- Al2Si2SO5 (Cm): LDA mixing energy relative to AlSiO3 and AlSiS3 in the P-31m structure 61.80 meV atom⁻¹